We ran r2SCAN+rVV10 on amorphous Si65Y27Al8 oxynitride with 20% N (remark: a learned potential made the glass) and found that its mean Z*_Al is 2.80 e, its mean Z*_N is -2.23 e, its mean Z*_O is -1.93 e, its mean Z*_Si is 3.23 e and its mean Z*_Y is 3.64 e.

We ran r2SCAN+rVV10 on amorphous Hf40Ba34La26 oxide (remark: a learned potential made the glass) and found that its mean Z*_Ba is 2.74 e, its mean Z*_Hf is 4.48 e, its mean Z*_La is 4.05 e and its mean Z*_O is -2.47 e.

When amorphous Hf–Lu–Al–O–N (20.8 at.% Hf, 15.8 at.% Lu, 5 at.% Al, 29.2 at.% O and 29.2 at.% N) is calculated with r2SCAN+rVV10 (remark: a learned potential made the glass), the mean Z*_Al is 2.77 e, the mean Z*_Hf is 4.52 e, the mean Z*_Lu is 3.63 e, the mean Z*_N is -3.11 e and the mean Z*_O is -2.58 e.

When amorphous Si₂₃.₁Sr₁₅.₄O₆₁.₅ is calculated with r2SCAN+rVV10 (remark: a learned potential made the glass), the mean Z*_O is -1.75 e, the mean Z*_Si is 3.05 e and the mean Z*_Sr is 2.43 e.